Formula; Symmetry; System; Theory; Result
monoclinic CdZn4SeTe4; Cm; +1.2% [0001]/[1-100] shear strain; r2SCAN; "mean NN distance 2.610 angstrom; minimum distance from Zn to its nearest neighbors 2.458 angstrom; maximum first-shell bond length around zinc 2.653 angstrom"
monoclinic Sr2YScCu4Zn4; C2/m; with the lattice vectors of Sr2YScAu4Zn4; r2SCAN; mean NN distance 2.768 angstrom
hexagonal Pd3InSn2; P6/mmm; with the lattice vectors of Ni3InSn2; PBEsol; "mean NN distance 2.601 angstrom; average of the 10 shortest interatomic distances from the Pd site 2.614 angstrom"
Hf5TaAg2; P-4m2; +2.4% uniaxial strain along [001], other dimensions held; r2SCAN; "mean NN distance 2.796 angstrom; minimum distance from Ta to its nearest neighbors 2.766 angstrom; maximum first-shell bond length around tantalum 3.314 angstrom"
tetragonal CaCoFeGe2; I-4m2; with the lattice vectors of CaIrFeGe2; PBEsol; "mean NN distance 2.508 angstrom; average of the 4 shortest interatomic distances from the Co site 2.334 angstrom"
molybdenum (Mo); -; uniaxial ε_[001] = +2.4%, ε⊥ = 0; r2SCAN; "mean NN distance 2.753 angstrom; minimum distance from Mo to its nearest neighbors 2.753 angstrom; maximum first-shell bond length around molybdenum 2.753 angstrom"
MgVCo4Ga2; P4/mmm; on the lattice of MgVRh4Ga2; PBEsol; "mean NN distance 2.565 angstrom; average of the 14 shortest interatomic distances from the Co site 2.777 angstrom"
orthorhombic Cd2Pb3S3Se2; Imm2; with the lattice vectors of Cd2Hg3S3Se2; r2SCAN; "mean NN distance 2.542 angstrom; average of the 4 shortest interatomic distances from the Pb site 2.706 angstrom"
MnGa2Se4; I-4; spins up-up-down-down; PBEsol; mean NN distance 2.433 angstrom
InGa2TeSe2; -; sheet, +3% uniaxial strain in its plane, at right angles to a shortest lattice vector, other dimensions held; r2SCAN; "mean NN distance 2.551 angstrom; vertical distance between the top and bottom atoms 5.244 angstrom; minimum distance from Te to its nearest neighbors 2.646 angstrom; maximum first-shell bond length around tellurium 2.812 angstrom"
tetragonal SnC9Si2; P-4m2; uniaxial ε_[110] = +3.6%, ε⊥ = 0; r2SCAN; "mean NN distance 1.755 angstrom; minimum distance from C to its nearest neighbors 1.664 angstrom; maximum first-shell bond length around carbon 1.851 angstrom"
trigonal HfTiSi2O8; P3; with the lattice vectors of HfGeSi2O8; r2SCAN; "mean NN distance 1.653 angstrom; average of the 4 shortest interatomic distances from the Ti site 1.798 angstrom"
monoclinic TiPt3S3Te4Se; Cm; +2.4% equibiaxial strain in (100), other strain components zero; r2SCAN+D3(BJ); "mean NN distance 2.515 angstrom; minimum distance from S to its nearest neighbors 2.376 angstrom; maximum first-shell bond length around sulfur 2.468 angstrom"
monoclinic In4NP2As; Pm; -3% equibiaxial strain in (100), other strain components zero; r2SCAN; "mean NN distance 2.334 angstrom; minimum distance from As to its nearest neighbors 2.564 angstrom; maximum first-shell bond length around arsenic 2.611 angstrom"